First-principles data

DFT-r2SCAN run on gallium phosphide (space group F-43m), shear plane (111), shear direction [1-10], remaining stresses zero finished: shortest Ga-P distance (among the unstrained crystal's neighbours, at the highest stress) = 2.33 Å, longest Ga-P distance (among the unstrained crystal's neighbours, at the highest stress) = 2.45 Å